When GaN (space group P6_3mc) doped with 9.2×10²⁰ cm⁻³ of Ge replacing 2.08% of the Ga atoms (periodically doped with neutral impurities, r2SCAN cell parameters from before doping, excluding SOC) is calculated with r²SCAN (remark: not checked against measurements), the EF − E_CBM is 1.168 eV. When C(O)-Si(Hf) in monoclinic HfO₂ in P2₁/c, monoclinic (charge +3, spin 1/2, on the O site with 3 Hf at a mean 2.08 Å, about C1 symmetry, nucleus: O with 1 Si at 1.75 Å and 3 Hf at 2.20 to 2.42 Å, 2.62 Å from the atom with the most spin) is calculated with PBEsol on HSE06 geometries, the Fermi contact hyperfine coupling a_iso of ¹⁷O is -6.13 MHz, the ¹⁷O anisotropic HFCC A_aniso (A∥ = A_iso + 2A_aniso) is -2.83 MHz, the CQ(¹⁷O) is -2.41 MHz and the spin-up minus spin-down electron count in the atom's Voronoi cell is 0.018 electrons. When the reaction O-H* + Ru(EtCp)2 → O-Ru(EtCp)* + EtCpH (Ru(EtCp)2 = bis(ethylcyclopentadienyl)ruthenium) at a full inhibitor layer of butanal (bound by butanal + H* → C4H9O*; 3.0 per nm²) on hydroxylated (1̄11) surface of monoclinic ZrO₂, with 4.5 bridging OH groups per nm² (A = 1.33 nm², P = 10 Pa) is calculated with transition-state theory on rev-vdW-DF2//r²SCAN+rVV10 (remark: not checked against measurements; from a constrained structure, not a true saddle; with estimated vibrations), the common logarithm of the forward reaction rate coefficient (per second, from the adsorbed state) at 250 °C is -22.8. When HCl* dissociation to Cl* and H* on the Si-terminated NbSi₂(101̄2) surface is calculated with harmonic transition-state theory on RPBE//rev-vdW-DF2 (remark: the saddle has no imaginary mode on a rigid slab; the saddle is mainly another motion than the bond's breaking), the log10 of the forward rate coefficient in s⁻¹ at 200 °C is 10.7, the log10 of the forward rate coefficient in s⁻¹ at 300 °C is 10.8, the log10 of the forward rate coefficient in s⁻¹ at 400 °C is 11.0, the log10 of the reverse rate constant in s⁻¹ at 300 °C, per site at unit coverages is 0.8 and the log₁₀ of the surface reaction probability per collision from the gas phase at 300 °C is -3.4. When a rhombohedral-stacked WS₂ bilayer in the AbA BcB configuration (compressive normal stress of 4 GPa across the layers, letters run bottom to top, capital letters denote anions) is calculated with r²SCAN+rVV10 (remark: not checked against measurements), the distance from the top atomic plane of the lower layer to the bottom atomic plane of the upper layer is 2.800 Å, the potential step (top vacuum minus bottom vacuum) is -104.8 mV, the interlayer shear mode of rigid layers is 25.9 cm-1, the interlayer breathing frequency ωLB in the rigid-layer model is 46.4 cm-1, the energy spacing between the highest and second-highest valence bands at K is 121 meV and the average electrostatic potential at the top-layer atoms relative to the bottom-layer atoms is -103.5 mV. We ran optB88-vdW on rev-vdW-DF2 geometries on an ordered monolayer of the thiol C6H6S (R-SH → RS* + ½ H2, R = phenyl) on bare Ru(0001) (3.97 molecules per nm², 2 per cell) (remark: not checked against measurements) and found that its monolayer formation energy per molecule from the uncoated substrate and the vapor (negative values favorable) is -2.44 eV. We ran DD-RSH-CAM on a Br(Si) center in Si-I and found that its minimum stable charge state is 0.00 e. When an In atom (bonded to 5 O at 2.14 to 2.20 Å) in amorphous InGaZnO₄ quenched at 270 K/ps (pristine structure from quench run 2) is calculated with LAK on r²SCAN geometries (remark: such values missed their lab check, which had only other elements; a learned potential made the glass), the quadrupole coupling constant C_Q of ¹¹⁵In is 293 MHz. We ran r²SCAN+rVV10 on a gain peak (mostly the antisymmetric deformation of CH3 bonded to N; the higher in wavenumber of 2 such) in the infrared difference spectrum (after less before, reacting groups only, field normal to the surface, 20 cm-1 line width) of the step O-H* + SiMe2(NMe2)2 → O-SiMe(NMe2)2* + CH4 on OH-terminated amorphous SiO₂ (4.1 OH nm⁻²) (cell area 1.5 nm²) (remark: such values missed their lab check in r2SCAN+rVV10; one small patch, and a learned potential made the glass; the product may have lower forms) and found that its ω_harm is 1499 cm-1. We ran optB86b-vdW on r²SCAN geometries on vacancy-mediated migration of Ru in Ir in Fm3̄m, cubic (substitutional on the Ir site, paired with V_Ir) (remark: the same calculation in r2SCAN missed its lab check on differences between solutes) and found that its activation energy for diffusion including vacancy formation, thermal equilibrium vacancies is 4.51 eV and its Ea for diffusion at constant cv is 2.76 eV. We ran RPBE//rev-vdW-DF2 on adsorbed NH on Al-terminated Al₃Ta(110) (remark: the same calculation in rev-vdW-DF2 missed its lab check) and found that its ΔE_form (ref. NH₃(g) and H₂(g)) is -0.43 eV. We ran r²SCAN on body-centered cubic Nb and found that its lattice parameter along the a axis is 3.3034 Å. Experiment gives it a = 3.302 Å. When wurtzite GaN with Lu on 33.3% of the cation sites ((0001) film at +1% biaxial strain, one quasi-random Ga32Lu16N48 cell) is calculated with r²SCAN+rVV10, the mean Z* of Ga normal to the c axis is 2.73 e, the average Born effective charge of Ga along the c axis is 2.81 e, the mean Z* of Lu normal to the c axis is 2.83 e, the average Born effective charge of Lu along the c axis is 3.25 e, the mean Z* of N normal to the c axis is -2.77 e and the average Born effective charge of N along the c axis is -2.95 e. When near-interface oxygen vacancy in a-HfO₂/a-InGaZn₄O₇ (6.7 Å into the amorphous InGaZn4O7 from interface 1, total charge 0, reaction: the O vacancy + H2 → 2 H on its cations) is calculated with r²SCAN (remark: one path at one site in one model; not checked against measurements), the ΔEIS vs. neutral site + H₂(g) is 0.44 eV, the apparent activation energy relative to the separated neutral site and gas-phase H₂ is 1.92 eV and the energy change from the isolated neutral site and gaseous H₂ to the final state is 1.22 eV. When InCu₄Mg in F4̄3m, cubic (crystal structure from r2SCAN) is calculated with GGA-PBEsol, the Fermi velocity averaged over the Fermi surface is 7.94 ×10⁵ m/s. We ran rev-vdW-DF2 on the reaction Ta(N(CH3)2)5(NH3)* → Ta(N(CH3)2)5* + NH3* on N-terminated ε-TaN(10-11) (remark: this method puts whole depositions too far uphill) and found that its reaction energy with each species adsorbed separately is -2.33 eV. We ran optB88-vdW//rev-vdW-DF2 on adsorbed SiI₂ on Si-terminated Mo₅Si₃(110) (remark: the same calculation in rev-vdW-DF2 missed its lab check) and found that its adsorbate binding energy (negative = attractive) is -2.81 eV and its reaction energy to form it from the gases HI, SiH₄ and H₂ is -2.94 eV. When magnesium cluster (n = 2) on a bare TiN(111) substrate with an titanium-terminated surface (most stable cluster geometry obtained, surface reaction not included) is calculated with r²SCAN+rVV10 (remark: this method missed its lab check; the program warned about an electronic state; the slab's magnetism may be an artefact), the island binding energy per atom with respect to well-separated adatoms (> 0 if bound) is 0.01 eV, the E_detach (one atom to an isolated adatom) is 0.03 eV, the energy per metal atom referenced to the bulk phase of the metal is -0.38 eV and the E_bind per atom, free-atom reference (positive = stable) is 2.20 eV. When interstitial-type C defect in an electrode/dielectric/electrode stack of Ru(0001) and amorphous HfO₂ (interface 1, 1.0 Å from the electrode's surface plane, 10.5×10¹³ /cm²) is calculated with LAK (remark: one site in one model), the defect-induced gain in Bader electrons of the electrode is -0.76 and the atoms-in-molecules (AIM) net charge on the carbon atom is -0.89 e. We ran harmonic transition-state theory on rev-vdW-DF2 on H transfer from HCOOH* to Me-amd* to form HMe-amd* and HCOO* on Ni(111) (HMe-amd: N,N'-dimethylacetamidine, Me-amd: N,N'-dimethylacetamidinate) (remark: this method missed its lab check on barriers) and found that its log10 of the forward reaction rate per site in s⁻¹ at unit coverages and 200 °C is 8.3, its log10 of the forward reaction rate per site in s⁻¹ at unit coverages and 300 °C is 8.8, its log10 of the forward reaction rate per site in s⁻¹ at unit coverages and 400 °C is 9.3 and its log10 of the reverse rate constant in s⁻¹ at 300 °C, per site at unit coverages is 7.3. We ran PBEsol + Kubo-Greenwood on IrSi with an amorphous structure (quenched from the melt, no thermal motion) (remark: the same calculation in r2SCAN missed its lab check on glasses; the true value may be far higher, owing to localization; a learned potential made the glass) and found that its residual (temperature-independent) part of the resistivity is 376 μΩ·cm. When a substitutional nitrogen impurity (N_O) in amorphous In-Ga-Zn-O of composition In:Ga:Zn = 4:2:3 (charge +1, as N bonded to an O, with O bonded to In at 2.15 Å, Ga at 2.33 Å, In at 2.58 Å, and N bonded to In at 2.08 Å, In at 2.22 Å, In at 2.25 Å) is calculated with r²SCAN (remark: a learned potential made the glass), the O-N bond length is 1.524 Å, the harmonic frequency of the defect's highest localized mode with the host clamped is 740 cm-1, the Bader charge q_Bader of that O is -0.91 e and the Bader charge q_Bader of that N is -0.85 e. When gaseous CH2FCHF (name: 1,2-difluoroethyl radical) is calculated with PBE0-D3(BJ)//ωB97X-D3(BJ) (remark: not checked against measurements), the vertical ionization energy is 9.60 eV, the EA (vertical) is 0.18 eV, the adiabatic electron affinity (optimised anion fragmented but still loosely held together) is 1.90 eV and the VDE of the anionic complex of weakly interacting fragments is 4.02 eV. When a V(P) center in zinc blende GaP (charge +2, spin 1/2, about C3v symmetry, nucleus: Ga with 3 P at 2.31 Å, with the most spin, mean of 3 alike) is calculated with DD-PBE0 on HSE06 geometries (remark: this charge is never the stable one; the isotropic part lacks core polarization), the Fermi contact term for ⁶⁹Ga is 62.7 MHz and the ⁶⁹Ga anisotropic hyperfine parameter b (A∥ = a + 2b) is 29.8 MHz.